DFT results

hexagonal BN, C-vacancy pair (C_N–V_N)
functional: DFT-HSE06
remark: C_N–v_N(-1) is lower with its parts further apart
transition level above valence band (-1/-2): 5.33 eV
transition level below conduction band (-1/-2): 0.22 eV

FeBiO (P2/c, monoclinic)
functional: r2SCAN+rVV10
mean Bader charge (Bi): -0.04 e
mean Bader charge (Fe): 1.33 e
mean Bader charge (O): -1.29 e

WRuRhIr (Pmmm)
functional: DFT-r2SCAN
field gradient Vzz (Ir): 3.81 ×10²¹ V/m²
field gradient's asymmetry (Ir): 0.34
quadrupole coupling size (Ir): 75.1 MHz
highest NQR line (Ir): 38.3 MHz

Ru₂Lu₅O₁₂ (C2/m, monoclinic)
functional: r2SCAN shifted to the HSE06 gap
refractive index at long wavelengths: 2.46
electronic permittivity: 6.08
refractive index at 589 nm: 2.35
birefringence at long wavelengths: 0.501
birefringence at 589 nm: 0.658
onset of direct absorption at 1 per μm: 1.48 eV

Co₂LaGeP (I4mm, tetragonal)
functional: r2SCAN+SOC
orbital moments (spins along c, P): 0.002 μB
orbital moments (spins along a, P): 0.001 μB

Mg3Au4Ga (P4/mmm)
functional: DFT-r2SCAN
field gradient Vzz (Au): -2.48 ×10²¹ V/m²
field gradient's asymmetry (Au): 0.67
quadrupole coupling size (Au): 32.8 MHz
highest NQR line (Au): 17.6 MHz

IrTe₆I₃ (R-3c, rhombohedral)
functional: r2SCAN+rVV10
field gradient Vzz (Ir): -1.04 ×10²¹ V/m²
field gradient's asymmetry (Ir): 0.00
quadrupole coupling size (Ir): 20.6 MHz
highest NQR line (Ir): 10.3 MHz

Bi₇O₂₀P₄ (P-1, triclinic)
functional: DFT-r2SCAN
formation energy: -1.88 eV per atom

HgPt2Se3 (P-3m1)
functional: DFT-r2SCAN
field gradient Vzz (Hg): -10.5 ×10²¹ V/m²
field gradient's asymmetry (Hg): 0.00
quadrupole coupling size (Hg): 98.7 MHz
highest NQR line (Hg): 49.3 MHz

Sn₄AgIr₂ (R-3m, rhombohedral)
functional: DFT-r2SCAN
field gradient Vzz (Ir): -5.39 ×10²¹ V/m²
field gradient's asymmetry (Ir): 0.00
quadrupole coupling size (Ir): 106 MHz
highest NQR line (Ir): 53.1 MHz

Sn₂Au₂Ba (I4/mmm, tetragonal), 197Au Mössbauer spectrum
functional: DFT-r2SCAN
quadrupole splitting (Au): -0.83 mm/s
field gradient Vzz (Au): -7.82 ×10²¹ V/m²
field gradient's asymmetry (Au): 0.00

MgGeO₃ ilmenite, Ge self-interstitial, optimal growth conditions for forming the defect
functional: r2SCAN with HSE06 band edges
remark: further charges may be stable
formation energy with Fermi level at valence band top (charge +3): -4.56 eV
formation energy with Fermi level at valence band top (charge +2): -1.44 eV
formation energy with Fermi level at valence band top (charge +1): 3.75 eV

PdRb₂F₆ (P6₃mc, hexagonal)
functional: DFT-r2SCAN
rms displacement along one axis at 0 K (Rb): 0.052 Å
rms displacement along one axis at 0 K (Pd): 0.039 Å
rms displacement along one axis at 0 K (F): 0.071 Å

CdS (R3m, rhombohedral)
functional: r2SCAN+rVV10
vibrational entropy (50 K): 13.2 J/(mol K)
vibrational entropy (100 K): 29.6 J/(mol K)
vibrational entropy (200 K): 55.0 J/(mol K)
vibrational entropy (298 K): 72.8 J/(mol K)
vibrational entropy (600 K): 106.2 J/(mol K)
vibrational entropy (1000 K): 131.4 J/(mol K)
observed: CdS (wurtzite, P63mc): standard entropy 71 J/(mol K) (298 K)

CuPtPd₂ (Cmcm, orthorhombic)
functional: DFT-r2SCAN
field gradient Vzz (Pt): 3.54 ×10²¹ V/m²
field gradient's asymmetry (Pt): 0.18

AuCoSr₂N (P4/mmm, tetragonal)
functional: DFT-r2SCAN
quadrupole coupling size (Co): 15.2 MHz
highest NQR line (Co): 3.25 MHz
field gradient Vzz (Au): -4.97 ×10²¹ V/m²
field gradient's asymmetry (Au): 0.00
quadrupole coupling size (Au): 65.7 MHz
highest NQR line (Au): 32.8 MHz

AlN(0001)A/cubic ZrO₂(111) interface
functional: r2SCAN+rVV10 with HSE06 band edges
valence offset (film less substrate): 0.88 eV
conduction offset (film less substrate): 1.53 eV

Si/a-Al₀.₈Ta₀.₂O₁.₇ interface
functional: DFT-r2SCAN
remark: a learned potential made the glass; this method failed its lab check
insulator density: 4.182 g/cm³
insulator's optical permittivity: 2.951

Ba₅Sb₂P (Pnma, orthorhombic)
functional: r2SCAN+rVV10
magnetic moment: 0.00 μB per atom

RuVSe4 (P1)
functional: r2SCAN+rVV10
states at the Fermi level per eV per atom of its element (Ru 4d): 0.091
states at the Fermi level per eV per atom of its element (V 3d): 0.37
states at the Fermi level per eV per atom of its element (Se 4p): 0.11

Al₂Cr₃V (P4mm, tetragonal)
functional: DFT-r2SCAN
energy above hull: 36 meV/atom

Bi₂VZr₃Hf₃ (P-62m, hexagonal)
functional: r2SCAN+SOC
magnetic anisotropy constant: 0.022 MJ/m³
magnetic anisotropy energy: 0.028 meV per magnetic atom

Cu2HgSnTe2Se2 (C2)
functional: r2SCAN+rVV10
rms displacement along one axis at 298 K (Cu): 0.142 Å
rms displacement along one axis at 298 K (Hg): 0.157 Å
rms displacement along one axis at 298 K (Sn): 0.110 Å
rms displacement along one axis at 298 K (Te): 0.115 Å
rms displacement along one axis at 298 K (Se): 0.116 Å

Ga₃PtSc₄ (Pmm2, orthorhombic)
functional: DFT-r2SCAN
field gradient Vzz (Pt): 22.7 ×10²¹ V/m²
field gradient's asymmetry (Pt): 0.16